DFT results

Cu3NaCs2F12 in C2; r2SCAN meta-GGA; density 4.29 g/cm^3; cohesion energy 3.58 eV/atom
Cu2Na7Cl11 in P-1; r2SCAN meta-GGA; density 2.35 g/cm^3; energy relative to competing phases 59 meV atom⁻¹; cohesion energy 3.11 eV/atom
Lu3SeSF5 in P63mc; r2SCAN+rVV10; density 8.57 g/cm^3; energy relative to competing phases 61 meV atom⁻¹; cohesion energy 6.04 eV/atom
Cs2LaReO6 in Fm-3m; r2SCAN meta-GGA; density 6.92 g/cm^3; energy relative to competing phases 59 meV atom⁻¹; cohesion energy 5.35 eV/atom
Ti3B4C in R-3m; DFT (PBE); density 4.60 g/cm^3; energy relative to competing phases 4 meV atom⁻¹; cohesion energy 7.09 eV/atom; density of states at the Fermi energy 0.11 per eV per atom
Mn3Ni8Al5 in Pm-3m; r2SCAN meta-GGA; density 6.70 g/cm^3; energy relative to competing phases 15 meV atom⁻¹; cohesion energy 4.59 eV/atom; density of states at the Fermi energy 0.62 per eV per atom
alpha-Sr2CrO4 in I4/mmm; r2SCAN meta-GGA; density 5.38 g/cm^3; energy relative to competing phases -10 meV atom⁻¹; cohesion energy 5.44 eV/atom; density of states at the Fermi energy 0.23 per eV per atom
Y2Be2O5 in P-1; r2SCAN meta-GGA; density 4.07 g/cm^3; energy relative to competing phases 105 meV atom⁻¹; cohesion energy 6.71 eV/atom
ZnSr2O2Br2 in I4/mmm; r2SCAN+rVV10; density 5.25 g/cm^3; energy relative to competing phases 5 meV atom⁻¹; cohesion energy 4.45 eV/atom
K4Li3As7Te7O42 in P3; r2SCAN+rVV10; density 4.32 g/cm^3; cohesion energy 4.07 eV/atom
WTi2C3 in Immm; r2SCAN meta-GGA; density 8.63 g/cm^3; energy relative to competing phases 35 meV atom⁻¹; cohesion energy 7.40 eV/atom; density of states at the Fermi energy 0.28 per eV per atom
NiAuBi2 in P-3m1; r2SCAN meta-GGA; density 12.45 g/cm^3; energy relative to competing phases -4 meV atom⁻¹; cohesion energy 3.17 eV/atom; density of states at the Fermi energy 0.43 per eV per atom